## Pt5Mg4Y (space group No. 123)
DFT-r2SCAN results
ħω_p (intraband, unscreened): 6.20 eV
minimum unscreened plasma energy over polarizations: 5.64 eV
ħω of the lowest plasmon: 14.44 eV
−ε1/ε2 at 633 nm: 0.99
total solar absorptance of an opaque surface: 28 %
visible light transmission (VLT) through a 10 nm film: 33 %

## Ga3AgBa2Ge4 (space group No. 115)
DFT-r2SCAN results
ħω_p (intraband, unscreened): 4.46 eV
minimum unscreened plasma energy over polarizations: 1.45 eV
ħω of the lowest plasmon: 12.17 eV
total solar absorptance of an opaque surface: 42 %
visible light transmission (VLT) through a 10 nm film: 21 %
spectral extent of optical hyperbolicity: 0.31 eV

## IrRh2Y (space group No. 166)
DFT-r2SCAN results
ħω_p (intraband, unscreened): 3.44 eV
minimum unscreened plasma energy over polarizations: 3.30 eV
ħω of the lowest plasmon: 9.92 eV
−ε1/ε2 at 633 nm: 0.43
total solar absorptance of an opaque surface: 33 %
visible light transmission (VLT) through a 10 nm film: 18 %

## Ta12V (space group R-3m)
DFT-r2SCAN results
ħω_p (intraband, unscreened): 2.80 eV
minimum unscreened plasma energy over polarizations: 2.49 eV
ħω of the lowest plasmon: 21.48 eV
total solar absorptance of an opaque surface: 39 %
visible light transmission (VLT) through a 10 nm film: 15 %
spectral extent of optical hyperbolicity: 0.00 eV

## ZrAl2Ge (space group I4/mmm)
DFT-r2SCAN results
ħω_p (intraband, unscreened): 4.57 eV
minimum unscreened plasma energy over polarizations: 4.20 eV
ħω of the lowest plasmon: 17.03 eV
total solar absorptance of an opaque surface: 42 %
visible light transmission (VLT) through a 10 nm film: 13 %
spectral extent of optical hyperbolicity: 0.00 eV

## In6PdY (space group No. 123)
DFT-r2SCAN results
ħω_p (intraband, unscreened): 4.55 eV
minimum unscreened plasma energy over polarizations: 4.15 eV
ħω of the lowest plasmon: 11.92 eV
−ε1/ε2 at 633 nm: 0.22
total solar absorptance of an opaque surface: 32 %
visible light transmission (VLT) through a 10 nm film: 13 %

## Y3IrPt2In3 (space group P-62m)
DFT-r2SCAN results
ħω_p (intraband, unscreened): 3.88 eV
minimum unscreened plasma energy over polarizations: 3.56 eV
ħω of the lowest plasmon: 12.98 eV
total solar absorptance of an opaque surface: 45 %
visible light transmission (VLT) through a 10 nm film: 32 %
spectral extent of optical hyperbolicity: 0.00 eV

## Pt8Y2As (space group No. 38)
DFT-r2SCAN results
ħω_p (intraband, unscreened): 3.45 eV
minimum unscreened plasma energy over polarizations: 2.86 eV
−ε1/ε2 at 633 nm: 0.27
total solar absorptance of an opaque surface: 37 %
visible light transmission (VLT) through a 10 nm film: 22 %
spectral extent of optical hyperbolicity: 0.00 eV

## InAg2La8 (space group No. 12)
DFT-r2SCAN results
ħω_p (intraband, unscreened): 2.52 eV
minimum unscreened plasma energy over polarizations: 2.17 eV
ħω of the lowest plasmon: 10.26 eV
−ε1/ε2 at 633 nm: 0.53
total solar absorptance of an opaque surface: 33 %
visible light transmission (VLT) through a 10 nm film: 23 %

## La2Ni3PdSb4 (space group P-4m2)
DFT-r2SCAN results
ħω_p (intraband, unscreened): 3.61 eV
minimum unscreened plasma energy over polarizations: 2.88 eV
ħω of the lowest plasmon: 14.66 eV
total solar absorptance of an opaque surface: 46 %
visible light transmission (VLT) through a 10 nm film: 30 %
spectral extent of optical hyperbolicity: 0.00 eV

## Cu4Hf3Si4 (space group No. 71)
DFT-r2SCAN results
ħω_p (intraband, unscreened): 3.66 eV
minimum unscreened plasma energy over polarizations: 3.29 eV
ħω of the lowest plasmon: 18.43 eV
total solar absorptance of an opaque surface: 48 %
visible light transmission (VLT) through a 10 nm film: 21 %
spectral extent of optical hyperbolicity: 0.00 eV

## Na2Pd6P (space group Fm-3m)
DFT-r2SCAN results
ħω_p (intraband, unscreened): 3.57 eV
−ε1/ε2 at 633 nm: 0.53
total solar absorptance of an opaque surface: 44 %
visible light transmission (VLT) through a 10 nm film: 43 %
absorptive part ε2 of the interband dielectric function averaged from 800 to 2500 nm: 35

## Zn3LaGe2 (space group No. 12)
DFT-r2SCAN results
ħω_p (intraband, unscreened): 3.93 eV
minimum unscreened plasma energy over polarizations: 3.53 eV
ħω of the lowest plasmon: 13.65 eV
−ε1/ε2 at 633 nm: 0.01
total solar absorptance of an opaque surface: 39 %
visible light transmission (VLT) through a 10 nm film: 19 %

## NbZr3N3 (space group No. 63)
DFT-r2SCAN results
ħω_p (intraband, unscreened): 4.20 eV
minimum unscreened plasma energy over polarizations: 4.01 eV
ħω of the lowest plasmon: 15.79 eV
total solar absorptance of an opaque surface: 43 %
visible light transmission (VLT) through a 10 nm film: 27 %
spectral extent of optical hyperbolicity: 0.00 eV

## Zn5AuY2 (space group No. 63)
DFT-r2SCAN results
ħω_p (intraband, unscreened): 3.82 eV
minimum unscreened plasma energy over polarizations: 2.60 eV
ħω of the lowest plasmon: 12.60 eV
−ε1/ε2 at 633 nm: 0.96
total solar absorptance of an opaque surface: 32 %
visible light transmission (VLT) through a 10 nm film: 35 %

## Ga4Zn4Ca3 (space group No. 71)
DFT-r2SCAN results
ħω_p (intraband, unscreened): 5.12 eV
minimum unscreened plasma energy over polarizations: 3.69 eV
ħω of the lowest plasmon: 12.74 eV
−ε1/ε2 at 633 nm: 0.47
total solar absorptance of an opaque surface: 35 %
visible light transmission (VLT) through a 10 nm film: 36 %

## La4SiSbS2 (space group P2/m)
r2SCAN+rVV10 results
ħω_p (intraband, unscreened): 3.15 eV
minimum unscreened plasma energy over polarizations: 3.06 eV
ħω of the lowest plasmon: 11.49 eV
total solar absorptance of an opaque surface: 65 %
visible light transmission (VLT) through a 10 nm film: 50 %
spectral extent of optical hyperbolicity: 0.00 eV

## Mg2Ag3Zn2 (space group C2/m)
DFT-r2SCAN results
ħω_p (intraband, unscreened): 7.30 eV
minimum unscreened plasma energy over polarizations: 6.38 eV
ħω of the lowest plasmon: 10.16 eV
−ε1/ε2 at 633 nm: 0.53
total solar absorptance of an opaque surface: 23 %
visible light transmission (VLT) through a 10 nm film: 20 %

## InHg3Ba4 (space group No. 139)
DFT-r2SCAN results
ħω_p (intraband, unscreened): 3.67 eV
ħω of the lowest plasmon: 6.38 eV
−ε1/ε2 at 633 nm: 0.69
total solar absorptance of an opaque surface: 34 %
visible light transmission (VLT) through a 10 nm film: 39 %
spectral extent of optical hyperbolicity: 0.00 eV

## Ga3Mg5Sr2 (space group No. 115)
DFT-r2SCAN results
ħω_p (intraband, unscreened): 4.67 eV
minimum unscreened plasma energy over polarizations: 2.55 eV
ħω of the lowest plasmon: 11.25 eV
−ε1/ε2 at 633 nm: 0.17
total solar absorptance of an opaque surface: 35 %
visible light transmission (VLT) through a 10 nm film: 19 %

## ordered Zr0.5Ti0.5Ir (space group No. 123)
DFT-r2SCAN results
ħω_p (intraband, unscreened): 5.01 eV
ħω of the lowest plasmon: 13.01 eV
total solar absorptance of an opaque surface: 43 %
visible light transmission (VLT) through a 10 nm film: 14 %
spectral extent of optical hyperbolicity: 0.00 eV
absorptive part ε2 of the interband dielectric function averaged from 800 to 2500 nm: 22

## TaIr (space group P21/m)
DFT-r2SCAN results
ħω_p (intraband, unscreened): 5.38 eV
minimum unscreened plasma energy over polarizations: 4.05 eV
ħω of the lowest plasmon: 15.37 eV
total solar absorptance of an opaque surface: 44 %
visible light transmission (VLT) through a 10 nm film: 20 %
spectral extent of optical hyperbolicity: 0.00 eV

## Ga3Cu4NiY2 (space group No. 115)
DFT-r2SCAN results
ħω_p (intraband, unscreened): 5.13 eV
minimum unscreened plasma energy over polarizations: 3.87 eV
ħω of the lowest plasmon: 14.00 eV
−ε1/ε2 at 633 nm: 0.99
total solar absorptance of an opaque surface: 30 %
visible light transmission (VLT) through a 10 nm film: 40 %

## Ti2AsSe6 (space group C2/m)
r2SCAN+rVV10 results
ħω_p (intraband, unscreened): 2.19 eV
minimum unscreened plasma energy over polarizations: 0.72 eV
ħω of the lowest plasmon: 7.37 eV
total solar absorptance of an opaque surface: 60 %
visible light transmission (VLT) through a 10 nm film: 48 %
spectral extent of optical hyperbolicity: 0.10 eV